First-principles data

Formula & System & Functional & Remark & Adsorption energy (negative if bound) [eV] \\
\hline
InCl3* on bixbyite In2O3(111) fluorinated to 10.1 F per nm² & adsorbed as the whole molecule, 0.56 per square nanometre & RPBE-D3//r2SCAN+rVV10 & not checked against measurements; one of several forms of this termination; counts from the monomer, though the vapour can be largely dimers; a bond of the surface opens & -1.41 \\